Computed values

Formula & Symmetry & Case & Method & Computed energy band gap [eV] & measured \\
\hline
W₂TiN₄ & Pnnm & - & DFT (r2SCAN) & 0.0 & - \\
Cs2Rh3Se4 & Fmmm & - & DFT (r2SCAN) & 0.6 & - \\
Na₂Si₃O₇ & P4̄2₁m & - & hybrid DFT (HSE06) & 6.4 & - \\
CuYO₂ & Pnma & no spin & r²SCAN+U & 2.9 & CuYO2 (phase not stated): optical gap 3.5 eV \\
magnesite (MgCO₃) & R3̄c & - & hybrid DFT (HSE06) & 7.2 & - \\
Sb2Si2O7 & P-1 & - & DD-r²SCANH with spin-orbit coupling & 6.4 & - \\
Ba₂(SO₄)₂·H₂O & P3₁21 & - & hybrid DFT (HSE06) & 7.3 & - \\
calcite-type InBO3 & R-3c & - & r²SCANh & 4.6 & band gap 5.3 eV (calcite type, powder) \\
YBa₂O₃ & I4mm & - & r²SCAN+rVV10 & 0.0 & - \\
MoCa₂TeO₈ & P2 & - & DD-RSH-CAM with spin-orbit coupling & 5.3 & - \\
MoTaZr₆Sr₈O₂₄ & P1̄ & - & hybrid DFT (HSE06) & 1.7 & - \\
ThBaP₂ & R3̄m & - & hybrid DFT (HSE06) & 0.8 & - \\